According to r²SCAN+rVV10, rs-Zn0.67Mg0.33O with 4.17% In and 2.08% charge-compensating vacancies on the cation sites (fully relaxed, single Zn29Mg16In2O48 SQS) has an effective coordination number of Zn of 5.9, a mean bond length of Zn of 2.124 Å, an effective coordination number of Mg of 6.0, a mean bond length of Mg of 2.107 Å, an effective coordination number of In of 6.0 and a mean bond length of In of 2.158 Å.